First-principles data

## cubic LaN(100) on a cubic BaO(100) substrate
r²SCAN+rVV10 with HSE06 band edges results
valence band lineup (LaN measured from BaO): 1.65 eV
conduction band lineup (LaN measured from BaO): -0.937 eV

## Al3Ti on amorphous Al2O3
r²SCAN results
remark: a learned potential made the glass
vacuum work function of the separated metal slab: 4.16 eV
ideal work of separation with unrelaxed surfaces: 1.55 J m⁻²

## TiSi2(001) (Cmcm) on a rhombohedral InGaZnO4(11-20) substrate
r²SCAN+rVV10 results
shortest nearest-neighbor distance across the interface: 1.71 angstrom
dipole potential step across the interface: 0.561 eV

## junction between InxGa1−xSb (x = 0.8125) and InAs1−xSbx (x = 0.75), coherently strained to (001)-oriented In0.8125Ga0.1875Sb
HSE06 with spin–orbit coupling results
remark: a layer has next to no gap
conduction band lineup (InAs0.25Sb0.75 measured from In0.8125Ga0.1875Sb): -0.254 eV
valence band lineup (In0.8125Ga0.1875Sb measured from InAs0.25Sb0.75): 0.0775 eV
calculated band gap of In0.8125Ga0.1875Sb: 0.0865 eV
calculated band gap of InAs0.25Sb0.75: -0.0905 eV

## junction between ZnxCd1−xSe (x = 0.25) and HgxMg1−xSe (x = 0.125), coherently strained to (001)-oriented Zn0.25Cd0.75Se
HSE06 with spin–orbit coupling results
conduction band lineup (Hg0.125Mg0.875Se measured from Zn0.25Cd0.75Se): 0.587 eV
valence band lineup (Zn0.25Cd0.75Se measured from Hg0.125Mg0.875Se): 0.497 eV
calculated band gap of Zn0.25Cd0.75Se: 1.54 eV
calculated band gap of Hg0.125Mg0.875Se: 2.62 eV

## orthorhombic InGaN2(110) [wurtzite (10-10)] on a monoclinic HgCdO2(100) substrate
r²SCAN+rVV10 results
work of separation W_sep: 1.35 J m⁻²
shortest nearest-neighbor distance across the interface: 1.88 angstrom
dipole potential step across the interface: 0.711 eV

## tetragonal TlAlF4(001) on a eulytine-type Bi4Ge3O12(100) substrate
r²SCAN+rVV10 results
work of separation W_sep: 0.193 J m⁻²
shortest nearest-neighbor distance across the interface: 2.85 angstrom
dipole potential step across the interface: -0.200 eV

## 3C-Ag(100) on an orthorhombic RuAs2(101) substrate
r²SCAN+rVV10 results
remark: this method failed a lab check: work of separation
work of separation W_sep: 1.96 J m⁻²

## Pt(111)/Al2SiO5(101)
r²SCAN+rVV10 with HSE06 band edges results
electron barrier height: 3.53 eV

## cubic YSe(100) on a bct In(101) substrate
r²SCAN+rVV10 results
work of separation W_sep: 1.02 J m⁻²
shortest nearest-neighbor distance across the interface: 3.16 angstrom
CPD: -1.10 eV

## film of cubic ScPt3(110) on tetragonal ZnSnP2(110)
r²SCAN+rVV10 with HSE06 band edges results
remark: this method failed a lab check: a barrier's change between two metals on one substrate
electron barrier height: 0.958 eV
hole barrier height: 0.759 eV

## cubic Ba3SnO(110) on a C-type Lu2Si2O7(110) substrate
r²SCAN+rVV10 results
remark: this method failed a lab check: work of separation
work of separation W_sep: 0.608 J m⁻²

## α-Li2O(111) on a hexagonal WSe2(0001) substrate
r²SCAN+rVV10 with HSE06 band edges results
valence band lineup (Li2O measured from WSe2): -0.587 eV
conduction band lineup (Li2O measured from WSe2): 4.66 eV

## SrGeS3 [P21/c]
r²SCAN+rVV10 results
density ρ: 3.45 g cm⁻³
signed distance to the hull of all other phases (positive above): -3 meV atom⁻¹
atomization energy per atom: 4.33 eV per atom

## 3C-Ag(110) on an orthorhombic KCuO2(010) substrate
r²SCAN+rVV10 results
remark: this method failed a lab check: work of separation
work of separation W_sep: 0.419 J m⁻²

## Sr3Au on amorphous HfO2
r²SCAN results
remark: a learned potential made the glass; this method failed a lab check: effective work function on HfO₂
effective metal work function: 3.26 eV

## film of orthorhombic Ag3Sn(001) on B1 MgO(100)
r²SCAN+rVV10 with HSE06 band edges results
remark: this method failed a lab check: a barrier's change between two metals on one substrate
electron barrier height: 3.49 eV
hole barrier height: 3.20 eV

## cubic RuAl(100) on a monoclinic Y2Si2O7(110) substrate, coincidence cell 2
r²SCAN+rVV10 results
shortest nearest-neighbor distance across the interface: 2.11 angstrom
dipole potential step across the interface: 0.947 eV

## La3AsO6 [Cmc2_1, #36]
r²SCAN results
average volume per atom: 17.0 Å³ per atom

## I-4 Cu2ZnSnSe4(100) on I-4 Cu2ZnSnS4(100)
r²SCAN+rVV10 with HSE06 band edges results
valence band lineup (Cu2ZnSnSe4 measured from Cu2ZnSnS4): 0.354 eV
conduction band lineup (Cu2ZnSnSe4 measured from Cu2ZnSnS4): -0.212 eV

## vertical GeBi2Te4/PtSTe heterostructure of monolayers
r²SCAN+rVV10 with HSE06 band edges results
conduction band lineup (GeBi2Te4 measured from PtSTe): -0.877 eV

## In0.5625Al0.4375As/In0.6875Ga0.3125As0.3125P0.6875 on InP(001)
HSE06 with spin–orbit coupling results
conduction band lineup (In0.6875Ga0.3125As0.3125P0.6875 measured from In0.5625Al0.4375As): -0.199 eV
valence band lineup (In0.5625Al0.4375As measured from In0.6875Ga0.3125As0.3125P0.6875): -0.00787 eV
calculated band gap of In0.5625Al0.4375As: 1.29 eV
calculated band gap of In0.6875Ga0.3125As0.3125P0.6875: 1.09 eV

## film of face-centered cubic Pt(110) on cubic Li2S(111)
r²SCAN+rVV10 with HSE06 band edges results
remark: this method failed a lab check: a barrier's change between two metals on one substrate
electron barrier height: 1.79 eV
hole barrier height: 2.54 eV

## L12 NbRh3(110) on a scheelite-type CaZnF4(101) substrate, coincidence cell 2
r²SCAN+rVV10 results
remark: this method failed a lab check: work of separation
work of separation W_sep: 1.82 J m⁻²